Computed values

Within r2SCAN+rVV10//rev-vdW-DF2, SiH$_{3}$SiHSiH$_{3}$ on the Si-terminated (10$\bar{1}$2) surface of NbSi$_{2}$ precovered with 9.1 Cl/nm² (in-plane cell area 1.53 nm²) (remark: the same calculation in rev-vdW-DF2 missed its lab check on clean surfaces; the surface itself rearranges; the layer rearranges into a higher form than its reference, and a lower one may exist; an adsorbed state may be short-lived; the layer has a lower arrangement that the search missed; the search may have missed a lower arrangement of the layer; may include a further rebuilding of the surface) is found to have a change in adsorption energy from the clean surface (positive if weaker) of 1.89 eV.
the Si-Si + S complex at a regular bond near the Si$_{4}$O$_{5}$N$_{2}$/Si(001) interface (0.1 Å into the a-Si$_{4}$O$_{5}$N$_{2}$ from interface 2) was studied in hybrid DFT (HSE06) (remark: one site in one model; a metastable level; the passivant doesn't stay bonded at the defect; includes a wider rearrangement of the stack; this method missed its lab check), where its transition level above valence band of Si (-1/-2) equals 1.01 eV.
The recoil ejection of Br from the surface of initially adsorbate-free Al(110) slab with Br added at an areal density of 17.8 nm⁻² (kick along the outward normal to the Br atom, which has 1 Br-Al bond to the surface and is outermost, 0.90 nm² cell at 0 K, one trajectory after a recoil of 5.424 eV, the departing fragment being the kicked atoms with any ligands that hung on them, less any that have broken away) was studied in r2SCAN molecular dynamics, where its force pulling the departing fragment back (at 15.4 fs) equals 1.85 eV/Å, its force pulling the departing fragment back (at 32.02 fs) equals 2.12 eV/Å, its force pulling the departing fragment back (at 47.72 fs) equals 2.17 eV/Å, its force pulling the departing fragment back (at 69.84 fs) equals 1.99 eV/Å, its force pulling the departing fragment back (at 99.27 fs) equals 2.04 eV/Å and its force pulling the departing fragment back (at 141.59 fs) equals -3.06 eV/Å.
a bilayer of GaSe-type Ga2SSe (S-Ga-Ga-Se from the bottom) on HfS2 sliding from AbC AbbA to AbC BccB stacking (sites lettered from the bottom, anions in capitals, strained to a common lattice) was studied in DFT (LDA) (remark: not checked against measurements; the LDA lacks long-range dispersion), where its interlayer binding energy (in AbC AbbA stacking) equals 10.66 meV/Å².
An F atom (bonded to Cl, and to Hf of the surface; F-Cl 1.85 Å, F-surface Hf 2.29 Å) of intact adsorbed ClF3 on clean m-HfO$_{2}$($\bar{1}$11) (adsorbed at a surface density of 0.76 × 10¹⁴ per cm²) was studied in r2SCAN on r2SCAN+rVV10 geometries (remark: at best metastable, as a reacted form is lower), where its Bader charge of F (ground state) equals -0.52 e.
(Mg, Ge) co-doped layered hexagonal AlN with 8.33% Mg and 8.33% Ge on the cation sites, layers held flat (σ = 0, single SQS configuration, Al$_{40}$Mg$_{4}$Ge$_{4}$N$_{48}$) was studied in DFT (r2SCAN) (remark: not checked against measurements), where its energy relative to the wurtzite phase equals 234.7 meV per formula unit.
gaseous CF3OCF3 (name: bis(trifluoromethyl) ether) was studied in G0W0@ωB97X-D3(BJ)//ωB97X-D3(BJ) (remark: not checked against measurements), where its binding energy of occupied level 15 (counted from the highest, with levels of like energy grouped) equals 39.1 eV.
A surface Rh atom (bonded to H and 9 Rh, and to Si of the adsorbate; 0.1 Å above the adsorbate-free surface's top heavy atom) beside the adsorbed product of the step SiH2Cl* → SiH2* + Cl* (earlier: SiH2Cl2 dissociates at its bond to Cl) on pristine Rh(111) (adsorbed at a surface density of 1.01 × 10¹⁴ per cm²) was studied in r2SCAN+rVV10 (remark: the product may have lower forms), where its bond length Rh-H equals 1.73 Å, its shortest bond length Rh-Rh equals 2.66 Å, its longest bond length Rh-Rh equals 2.74 Å and its bond length Rh-Si (to the adsorbate) equals 2.28 Å.
an extra Bi atom in porous organosilicate glass (SiCOH) with two methyl groups to three Si (charge +2, Fermi level at mid-gap, mean over cells' lowest sites) was studied in HSE06 on r2SCAN geometries (remark: not checked against measurements; the glass is a bond-switching model), where its solution energy (against a free Bi atom) equals 2.55 eV.
The $\mathrm{Y_{Zr}}$–$\mathrm{Mg_{Zr}}$ center in baddeleyite (ZrO$_{2}$) (charge state -1) was studied in DFT (r2SCAN) (remark: such values missed their lab check), where its initial-state O 1s binding-energy shift from the perfect crystal (one atom 2.9 Å from the defect's centre, the highest in value of 3 sorts there) equals 2.14 eV, its initial-state O 1s binding-energy shift from the perfect crystal (one atom 3.1 Å from the defect's centre) equals -0.36 eV, its initial-state O 1s binding-energy shift from the perfect crystal (one atom 3.2 Å from the defect's centre, the lower in value of 2 sorts there) equals -0.51 eV, its initial-state O 1s binding-energy shift from the perfect crystal (one atom 3.2 Å from the defect's centre, the higher in value of 2 sorts there) equals -0.26 eV, its initial-state O 1s binding-energy shift from the perfect crystal (one atom 3.9 Å from the defect's centre, the lower in value of 2 sorts there) equals -0.37 eV and its initial-state O 1s binding-energy shift from the perfect crystal (one atom 3.9 Å from the defect's centre, the higher in value of 2 sorts there) equals -0.27 eV.
Within r2SCAN+rVV10, a C atom (bonded to 3 H and N; C-N 1.47 Å; one of 3 alike) of intact adsorbed W(NtBu)2(NMe2)2 on bare C54-TiSi2(001) (coverage 0.64 per nm²) (remark: the thin slab distorts; the surface is metastable, as it has a lower form; partly dissociated, with a bond stretched by over 18%; a bond of the surface opens) is found to have a shortest bond length C-H of 1.09 Å, a longest bond length C-H of 1.10 Å and a height above the adsorbate-free surface's top heavy atom of 2.7 Å.
Within DD-RSH-CAM, $\mathrm{Mo_{Zn}}$ in Mg1 Se8 Zn7 (space group F$\bar{4}$3m) (chemically ordered alloy, 4b site, 4 Se neighbors, mean bond length 2.47 Å) is found to have an emission width at 300 K (hole capture at charge 0) of 0.33 eV.
Within LAK on r2SCAN geometries, a Zn atom (bonded to 4 O at 1.91 to 2.23 Å) in amorphous Ga-Zn oxide (Ga:Zn = 1:5) (defect-free, quenched sample 4) (remark: such values missed their lab check; a learned potential made the glass) is found to have a quadrupole coupling C_Q of ⁶⁷Zn of 29.7 MHz.
Within ωB97X-D3(BJ), the gas-phase ligand-exchange TS for MoO$_{2}$Br$_{2}$ + TiCl$_{4}$ → MoO$_{2}$BrCl + TiBrCl$_{3}$ (singlet pathway, elementary step 1 of 2) is found to have a Ti-Br distance (bond that the reaction forms) of 2.94 Å and a Ti-Br Mayer bond order (bond that the reaction forms) of 0.28.
a nitrogen dangling bond with three Ga neighbours plus an added F atom, near the interface of an Al$_{2}$SiO$_{5}$ on GaN(0001) stack (1.2 Å into the GaN from its (000$\bar{1}$) nitrogen-face interface with Al$_{2}$SiO$_{5}$ (interface 2)) was studied in hybrid DFT (HSE06) (remark: one site in one model; the passivant doesn't stay bonded at the defect; the defect moves or rebonds away from this site; its depth differs with its charge), where its net spin moment (charge state -2) equals 0.00 μB, its length of the F atom's shortest bond, to Al (charge state -2) equals 1.726 Å and its intrinsic atomic orbital (IAO) charge of the F atom (charge state -2) equals -0.58 e.
CCHCHCHCC* dissociation into CCHCHCHC* and C* on Si-terminated TiSi(210), cell axes b < c < a was studied in harmonic transition-state theory on optB88-vdW//rev-vdW-DF2 (remark: the same calculation in rev-vdW-DF2 missed its lab check on barriers; the surface itself rearranges), where its log10 of the backward rate constant in s⁻¹ (300 °C, per site at unit coverages) equals 7.7.
Within r2SCAN+rVV10, a surface O atom (bonded to Si; accepting an H bond from N, accepting an H bond from O; 0.4 Å below the adsorbate-free surface's top heavy atom) beside reacted HNMe2 (turned into C2H8N (with H from the slab, with no bond to the surface)) on α-quartz SiO$_{2}$(10$\bar{1}$0) bearing 7.6 vicinal Si-OH per nm² (adsorbed at a surface density of 0.76 × 10¹⁴ per cm²) (remark: other products may be lower) is found to have a bond length O-Si of 1.58 Å, a hydrogen-bond length from H to its acceptor (accepted from O) of 1.49 Å and a hydrogen-bond length from H to its acceptor (accepted from N) of 1.36 Å.
Within ωB97X-D3(BJ), gaseous PH2(hmds)⁻ (doublet, in loosely held pieces, anion of: (bis(trimethylsilyl)amino)phosphine) (remark: the ion is at best metastable) is found to have a Hirshfeld charge on the P atom of -0.12 e and a Hirshfeld spin population on the P atom of 0.70.
Within PBE0-D3(BJ) on r2SCAN+rVV10 geometries, one triplet O2 molecule in amorphous phase of As$_{2}$Se$_{3}$ (remark: not checked against measurements; a learned potential made the glass; the search can miss sites where the gas takes an electron or reacts; in some cells a lower path may be missing, or the top is approximate, as no saddle converged, or what the saddle joins is unconfirmed, or the barrier is only a lower bound for its path, or one of the path's saddles is unconfirmed, so the barrier may be too low) is found to have a barrier to permeation (highest point of the easiest path through the glass, relative to the free gas, median over 5 cells) of 0.79 eV and a barrier to diffusion (highest point of the easiest path through the glass, relative to the lowest site, median over 5 cells) of 0.86 eV.
An ordered monolayer of the carboxylic acid C19H38O2 (R-COOH → RCOO* + H*, R = octadecyl, H* on a surface anion) on clean GaN(10$\bar{1}$0) (2.43 molecules/nm², 2 per cell) was studied in optB88-vdW on rev-vdW-DF2 geometries (remark: this kind of calculation missed its lab check; such changes were mostly too negative), where its change in work function on coating (the step in the vacuum level, with no band bending) equals -1.08 eV.
Within DFT (r2SCAN), interstitial N paired with Mn substituting for Ru in Ru (space group P6$_{3}$/mmc) (3.35 Å pair in a 96-site cell, 3 host atoms common to both first shells, N–Ru coordination number 6) is found to have a shortest N-Ru distance of 2.00 Å.
carbon at the symmetric [1$\bar{1}$0] tilt boundary Σ3 (112) of fcc iridium (interstitial solute, N/A = 1.38 nm⁻²) was studied in PBEsol + Landauer transport (remark: the same calculation in r2SCAN missed its lab check on pure metals' clean boundaries; may not be converged), where its specific resistance added to the clean boundary's equals -0.023 fΩ m², its specific resistance equals 0.540 fΩ m², its mean electron reflection probability equals 52.1 % and its Landauer conductance per area equals 0.9646 ×10¹⁵ S/m².
Within PBE0-D3(BJ)//ωB97X-D3(BJ), the gas-phase dissociative electron attachment e⁻ + Te(NEtMe)2 → Te(NEtMe)⁻ + NEtMe (remark: not checked against measurements) is found to have a thermochemical threshold energy at 0 K of 0.06 eV.
Within PBEsol on r2SCAN geometries, $\mathrm{In_{i}}$ in Mo1 N1 (space group Pnma) (remark: not checked against measurements; the perfect host can distort, which makes this less sure; it pushes an atom of Mo off its site) is found to have a solution energy (against bulk In) of 11.26 eV.